Simulation summary

two-atom system of uncharged Be and Cr in free space, lowest-energy state found, with respect to the isolated atoms by scalar-relativistic r2SCAN (remark: not checked against measurements) => E_int at R = 0.07 Å 12037.2 eV, E_int at R = 0.1 Å 7093.4 eV, E_int at R = 0.125 Å 4986.5 eV, E_int at R = 0.15 Å 3682.0 eV, E_int at R = 0.2 Å 2177.7 eV, E_int at R = 0.25 Å 1366.8 eV